Computed values

When As on Ta's site in B-Ta2O5 [C2/c] is calculated with HSE06, the distance from the As atom to its nearest neighbour, O (charge +2) is 1.71 Å, the displacement of the As atom from the lattice site (charge +2) is 0.19 Å, the distance from the As atom to its nearest neighbour, O (charge +1) is 1.81 Å, the displacement of the As atom from the lattice site (charge +1) is 0.24 Å, the distance from the As atom to its nearest neighbour, O (charge 0) is 1.76 Å and the displacement of the As atom from the lattice site (charge 0) is 0.13 Å.

We ran DD-RSH-CAM on interstitial As in monoclinic ZrO2 [P21/c] and found that its distance from the As atom to its nearest neighbour, O (charge +5) is 1.73 Å, its distance from the As atom to its nearest neighbour, O (charge +3) is 1.72 Å, its distance from the As atom to its nearest neighbour, O (charge +1) is 2.03 Å, its distance from the As atom to its nearest neighbour, O (charge -1) is 1.88 Å and its distance from the As atom to its nearest neighbour, Zr (charge -3) is 2.52 Å.

We ran HSE06 on an As_Hf center in orthorhombic HfZrO₄ [Cmmm, #65] and found that its distance from the As atom to its nearest neighbour, O (charge +1) is 1.88 Å, its displacement of the As atom from the lattice site (charge +1) is 0.00 Å, its distance from the As atom to its nearest neighbour, O (charge -1) is 1.87 Å and its displacement of the As atom from the lattice site (charge -1) is 0.34 Å.

We ran DD-RSH-CAM on interstitial As in beta-Ga2O3 [C2/m] and found that its distance from the As atom to its nearest neighbour, O (charge +5) is 1.80 Å, its distance from the As atom to its nearest neighbour, O (charge +3) is 1.69 Å, its distance from the As atom to its nearest neighbour, O (charge +1) is 1.96 Å and its distance from the As atom to its nearest neighbour, O (charge -1) is 1.69 Å.

When interstitial As in HfO2 [Pca21] is calculated with r²SCAN, the distance from the As atom to its nearest neighbour, O (charge +5) is 1.81 Å, the distance from the As atom to its nearest neighbour, O (charge +3) is 1.73 Å, the distance from the As atom to its nearest neighbour, O (charge +1) is 1.84 Å and the distance from the As atom to its nearest neighbour, O (charge -1) is 1.87 Å.

We ran DD-RSH-CAM on an Asᵢ center in rutile TiO₂ [P4₂/mnm, #136] (remark: this charge state isn't settled) and found that its distance from the As atom to its nearest neighbour, O (charge +5) is 1.74 Å, its distance from the As atom to its nearest neighbour, O (charge +3) is 1.76 Å and its distance from the As atom to its nearest neighbour, O (charge 0) is 1.79 Å.